Calculated properties

Within LC-ωPBE-D3(BJ)/SMD//B3LYP-D4 with no outer waters and a literature proton hydration energy, the dissociation of [Pb(NO3)(H2O)4]⁺ into [Pb(NO3)(OH)(H2O)2], H2O and H⁺ in water (ligand, in any protonation state: nitrate) (remark: the same calculation in ωB97M-V/SMD missed its lab check; the method's mean absolute error on like measurements is 4.1 log units) is found to have a −log₁₀ Ka (T = 25 °C) of 5.6.
Within DLPNO-CCSD(T)/CBS//B3LYP-D4 plus ωB97M-V/SMD solvation with no outer waters and a literature proton hydration energy, the acid dissociation C3H11N2⁺ ⇌ C3H10N2 + H⁺ in water (ligand, in any protonation state: 1,3-diaminopropane) (remark: the same calculation in ωB97M-V/SMD missed its lab check; the method's mean absolute error on like measurements is 3.2 log units) is found to have a −log₁₀ Ka (T = 25 °C) of 11.0.
Within PBE0-D3(BJ)/SMD//B3LYP-D4 with no outer waters and a literature proton hydration energy, H⁺ release from [Co(C2H3N3)(H2O)5]³⁺ to form [Co(C2H3N3)(OH)(H2O)4]²⁺ in aqueous solution (ligand, in any protonation state: 1,2,4-triazole) (remark: the same calculation in ωB97M-V/SMD missed its lab check; the method's mean absolute error on like measurements is 4.1 log units) is found to have a −log₁₀ Ka (T = 25 °C) of -3.6.
Within PBE0-D3(BJ)/SMD//B3LYP-D4 with 12 explicit outer waters, the aqueous equilibrium [Pb(HO2)(H2O)5]⁺ ⇌ [Pb(HO2)(OH)(H2O)2] + 2 H2O + H⁺ (ligand, in any protonation state: peroxide) (remark: the same calculation in ωB97M-V/SMD missed its lab check; the method's mean absolute error on like measurements is 2.2 log units) is found to have a −log₁₀ Ka (T = 25 °C) of 4.9.
Within PBE0-D3(BJ)/SMD//B3LYP-D4 with 12 explicit outer waters, the solution equilibrium H2SO3 ⇄ HSO3⁻ + H⁺ (solvent: water) (ligand, in any protonation state: sulfite) (remark: the method's mean absolute error on like measurements is 1.6 log units) is found to have a −log₁₀ Ka (T = 25 °C) of -0.8.
Within PBE0-D3(BJ)/SMD//B3LYP-D4 with 12 explicit outer waters, H⁺ release from [In(C3H4N2)(H2O)5]³⁺ to form [In(C3H4N2)(OH)(H2O)4]²⁺ in aqueous solution (ligand, in any protonation state: pyrazole) (remark: the same calculation in ωB97M-V/SMD missed its lab check; the method's mean absolute error on like measurements is 2.2 log units; a structure keeps a stray imaginary mode) is found to have a −log₁₀ Ka (T = 25 °C) of 1.3.
the acid ionization [Sn(OH)4(H2O)2](aq) ⇌ H⁺(aq) + [Sn(OH)5(H2O)]⁻(aq) was studied in ωB97M-V/SMD//B3LYP-D4 with no outer waters and a literature proton hydration energy (remark: this method missed its lab check; the method's mean absolute error on like measurements is 4.1 log units), where its −log₁₀ Ka (T = 25 °C) equals 4.7 and its standard free energy of reaction (ΔG°_r, 25 °C) equals 26.9 kJ/mol.
the reaction [Pt(NH3)2(H2O)2]²⁺ ⇌ [Pt(NH3)2(OH)(H2O)]⁺ + H⁺ in aqueous solution was studied in DLPNO-CCSD(T)/CBS//B3LYP-D4 plus ωB97M-V/SMD solvation with no outer waters and a literature proton hydration energy (remark: the same calculation in ωB97M-V/SMD missed its lab check; the method's mean absolute error on like measurements is 4.4 log units), where its −log₁₀ Ka (T = 25 °C) equals 2.5.
Within PBE0-D3(BJ)/SMD//B3LYP-D4 with 12 explicit outer waters, the aqueous equilibrium [ReO3(OH)(H2O)] ⇌ [ReO4]⁻ + H2O + H⁺ (remark: the same calculation in ωB97M-V/SMD missed its lab check; the method's mean absolute error on like measurements is 2.2 log units; a species may have a lower form) is found to have a −log₁₀ Ka (T = 25 °C) of -7.8.
Within r²SCAN-D4/SMD//B3LYP-D4 with 12 explicit outer waters, the aqueous equilibrium [In(C10H12N2O8)(H2O)2]⁻ ⇌ [In(C10H12N2O8)(OH)]²⁻ + H2O + H⁺ (ligand, in any protonation state: ethylenediaminetetraacetate) (remark: the same calculation in ωB97M-V/SMD missed its lab check; the method's mean absolute error on like measurements is 2.6 log units) is found to have a −log₁₀ Ka (T = 25 °C) of 5.3.
the acid ionization [SbF(OH)2(H2O)](aq) ⇌ H⁺(aq) + [SbF(OH)3]⁻(aq) was studied in ωB97M-V/SMD//B3LYP-D4 with no outer waters and a literature proton hydration energy (remark: this method missed its lab check; the method's mean absolute error on like measurements is 4.1 log units), where its −log₁₀ Ka (T = 25 °C) equals 8.4 and its standard free energy of reaction (ΔG°_r, 25 °C) equals 48.1 kJ/mol.
the aqueous equilibrium C2H3N3 ⇌ C2H2N3⁻ + H⁺ (ligand, in any protonation state: 1,2,4-triazole) was studied in PBE0-D3(BJ)/SMD//B3LYP-D4 with no outer waters and a literature proton hydration energy (remark: the same calculation in ωB97M-V/SMD missed its lab check; the method's mean absolute error on like measurements is 3.8 log units), where its −log₁₀ Ka (T = 25 °C) equals 16.2.
the loss of H⁺ and H2O from [Pb(C3H4N2)(H2O)4]²⁺ to give [Pb(C3H4N2)(OH)(H2O)2]⁺ in aqueous solution (ligand, in any protonation state: pyrazole) was studied in ωB97M-V/SMD//B3LYP-D4 with no outer waters and a literature proton hydration energy (remark: this method missed its lab check; the method's mean absolute error on like measurements is 4.1 log units), where its −log₁₀ Ka (T = 25 °C) equals 3.1 and its standard free energy of reaction (ΔG°_r, 25 °C) equals 17.8 kJ/mol.
Within PBE0-D3(BJ)/SMD//B3LYP-D4 with 12 explicit outer waters, the reaction [Co(NH3)2(H2O)4]²⁺ ⇌ [Co(NH3)2(OH)(H2O)3]⁺ + H⁺ in aqueous solution (remark: the same calculation in ωB97M-V/SMD missed its lab check; the method's mean absolute error on like measurements is 2.2 log units) is found to have a −log₁₀ Ka (T = 25 °C) of 7.8.
Within ωB97M-V/SMD//B3LYP-D4 with 12 explicit outer waters, the acid ionization [MoO(OH)3(H2O)](aq) ⇌ H⁺(aq) + [MoO(OH)4]⁻(aq) (remark: this method missed its lab check; the method's mean absolute error on like measurements is 1.6 log units) is found to have a −log₁₀ Ka (T = 25 °C) of 4.3 and a standard free energy of reaction (ΔG°_r, 25 °C) of 24.8 kJ/mol.
the reaction [CoF(H2O)5]²⁺ ⇌ [CoF(OH)(H2O)4]⁺ + H⁺ in aqueous solution was studied in ωB97M-V/SMD//B3LYP-D4 with no outer waters and a literature proton hydration energy (remark: this method missed its lab check; the method's mean absolute error on like measurements is 4.1 log units), where its −log₁₀ Ka (T = 25 °C) equals -4.3 and its standard free energy of reaction (ΔG°_r, 25 °C) equals -24.4 kJ/mol.
the formation of neutral [Ni(HPO4)(H2O)5] and H⁺ from the [Ni(H2PO4)(H2O)5]⁺ cation in water (ligand, in any protonation state: phosphate) was studied in ωB97M-V/SMD//B3LYP-D4 with no outer waters and a literature proton hydration energy (remark: this method missed its lab check; the method's mean absolute error on like measurements is 4.1 log units), where its −log₁₀ Ka (T = 25 °C) equals 3.1 and its standard free energy of reaction (ΔG°_r, 25 °C) equals 17.7 kJ/mol.
Within r²SCAN-D4/SMD//B3LYP-D4 with no outer waters and a literature proton hydration energy, the reaction [Bi(OH)(H2O)5]²⁺ ⇌ [Bi(OH)2(H2O)4]⁺ + H⁺ in aqueous solution (remark: the same calculation in ωB97M-V/SMD missed its lab check; the method's mean absolute error on like measurements is 4.0 log units) is found to have a −log₁₀ Ka (T = 25 °C) of 2.0.
the solution-phase equilibrium [PtCl3(H2O)]⁻ ⇄ [PtCl3(OH)]²⁻ + H⁺ (solvent: water) was studied in LC-ωPBE-D3(BJ)/SMD//B3LYP-D4 with no outer waters and a literature proton hydration energy (remark: the same calculation in ωB97M-V/SMD missed its lab check; the method's mean absolute error on like measurements is 4.1 log units), where its −log₁₀ Ka (T = 25 °C) equals 11.2.
the aqueous equilibrium [Co(C6H5N3)(H2O)5]²⁺ ⇌ [Co(C6H4N3)(H2O)5]⁺ + H⁺ (ligand, in any protonation state: benzotriazole) was studied in r²SCAN-D4/SMD//B3LYP-D4 with 12 explicit outer waters (remark: the same calculation in ωB97M-V/SMD missed its lab check; the method's mean absolute error on like measurements is 2.6 log units), where its −log₁₀ Ka (T = 25 °C) equals 2.8.
the formation of neutral [Mn(HPO4)(H2O)5] and H⁺ from the [Mn(H2PO4)(H2O)5]⁺ cation in water (ligand, in any protonation state: phosphate) was studied in PBE0-D3(BJ)/SMD//B3LYP-D4 with no outer waters and a literature proton hydration energy (remark: the same calculation in ωB97M-V/SMD missed its lab check; the method's mean absolute error on like measurements is 4.1 log units), where its −log₁₀ Ka (T = 25 °C) equals 6.9.
the reaction [Fe(C6H5O2)(H2O)4]²⁺ ⇌ [Fe(C6H4O2)(H2O)4]⁺ + H⁺ in aqueous solution (ligand, in any protonation state: catecholate) was studied in ωB97M-V/C-PCM//B3LYP-D4 with no outer waters and a literature proton hydration energy (remark: the same calculation in ωB97M-V/SMD missed its lab check; a ligand is largely a radical, so the oxidation state is only formal), where its −log₁₀ Ka (T = 25 °C) equals -11.3.
Within ωB97M-V/C-PCM//B3LYP-D4 with no outer waters and a literature proton hydration energy, the formation of neutral [Ni(SO4)(H2O)5] and H⁺ from the [Ni(HSO4)(H2O)5]⁺ cation in water (ligand, in any protonation state: sulfate) (remark: the same calculation in ωB97M-V/SMD missed its lab check) is found to have a −log₁₀ Ka (T = 25 °C) of -4.7.
Within ωB97M-V/SMD//B3LYP-D4 with no outer waters and a literature proton hydration energy, the acid ionization [SnF3(OH)(H2O)2](aq) ⇌ H⁺(aq) + [SnF3(OH)2(H2O)]⁻(aq) (remark: this method missed its lab check; the method's mean absolute error on like measurements is 4.1 log units) is found to have a −log₁₀ Ka (T = 25 °C) of -1.0 and a standard free energy of reaction (ΔG°_r, 25 °C) of -5.9 kJ/mol.